Computed values

Crystal	Space group	Case	Theory	Remark	Result
CuAuRb₂Se₂	C2/m, monoclinic	-	PBEsol	-	average electron effective mass 0.32 m_0
Zr₂Lu₃YP₆	Amm2, orthorhombic	+1.5% (010) biaxial strain, out-of-plane dimension fixed	r²SCAN	-	N(E) within ~0.4 eV of E_F 0.262 states/eV per atom; strain energy 8.036 meV atom⁻¹; direction-averaged in-plane stress σ_ip (positive for tension) 4.045 GPa
Ta2Li	P21/m	at 5 GPa	PBEsol	without LO-TO splitting	top zone-centre optical mode 444 cm-1
RuMgGe₂O₆	C2/m, monoclinic	-	MACE-MPA-0 (machine-learned potential)	-	bulk modulus B_0 90 GPa